Computed values

Y4SbAsS2 [P2/m, no. 10] was studied in r2SCAN meta-GGA, where its interband ε2 averaged over 800–2500 nm equals 7.7.
RbPa2Se5 [Immm, no. 71] was studied in HSE06 hybrid DFT, where its maximum absolute local magnetic moment on Pa (atomic-sphere integration) equals 0.52 μ_B.
Mg7Zr2 [P-31m, no. 162] was studied in r2SCAN meta-GGA, where its number of electrons in occupied 4d states per Zr atom equals 3.6 and its centroid of the occupied Zr 4d PDOS (EF = 0) equals -1.18 eV.
Sr2CeCu2Se5 [C2/m] was studied in r2SCAN meta-GGA, where its avg. Bader charge (Sr) equals 1.54 e, its avg. Bader charge (Ce) equals 1.80 e, its avg. Bader charge (Cu) equals 0.36 e and its avg. Bader charge (Se) equals -1.12 e.
Sc4TiRu5 [P4/mmm, no. 123] was studied in r2SCAN meta-GGA, where its mean atoms-in-molecules (AIM) basin volume for Sc equals 9.9 Å³, its mean atoms-in-molecules (AIM) basin volume for Ti equals 9.5 Å³ and its mean atoms-in-molecules (AIM) basin volume for Ru equals 21.9 Å³.
Within r²SCAN+rVV10, Pr6RuBr10 [P-1, no. 2] is found to have a zz component of the Ru electric-field-gradient tensor in its principal axis system of -18.9 ×10²¹ V/m², an electric field gradient asymmetry η at the ruthenium nucleus of 0.16, a modulus of the ruthenium nuclear quadrupole coupling e²Qq/h of 210 MHz and a highest zero-field quadrupole resonance frequency of the Ru nuclei of 62.6 MHz.
AgHfVO5 [C2/c] was studied in r2SCAN meta-GGA, where its distance to the convex hull equals 33 meV/atom, its cohesive energy of the solid equals 6.07 eV/atom, its volumetric mass density equals 6.08 g cm⁻³ and its heat of formation with spin-orbit effects included equals -2.551 eV/atom.
Within r2SCAN meta-GGA, Sc3Pd2Al9 [Immm] is found to have an E_form of -0.6 eV/atom.